First-principles data

hydroxyl-terminated α-Al<sub>2</sub>O<sub>3</sub>(0001) at a bridging OH coverage of 15.3 nm⁻², Al atom (bonded to 3 C, and to O of the surface) of intact adsorbed AlEt3, adsorbed at an areal density of 0.73/nm² by r2SCAN ΔSCF on r2SCAN+rVV10 geometries (remark: not checked against measurements) → binding-energy shift of the Al 2p3/2 photoelectron peak relative to the Al site with 3 Al–C bonds in the gas-phase AlEt3 precursor -2.27 eV, initial-state part of the Al 2p3/2 shift (relative to Al bonded to 3 C in gaseous AlEt3) -1.24 eV, final-state (screening) part of the Al 2p3/2 shift (relative to Al bonded to 3 C in gaseous AlEt3) -1.03 eV